Computed values

Compound; Symmetry; Method; Remark; Result
CaYTe2; R-3m; r2SCAN+rVV10; -; "per-atom electron population of the occupied Y(4d) states 2.2; per-atom electron population of the occupied Te(5s) states 1.7; occupied Te 5s band center relative to the Fermi level -12.68 eV; per-atom electron population of the occupied Te(5p) states 4.9; occupied Te 5p band center relative to the Fermi level -4.31 eV"
Li3TbDy2S6; C2/m; r2SCAN; 4f levels left out; "E_above_hull 0.0 meV per atom; crystal density 4.72 g/cm3"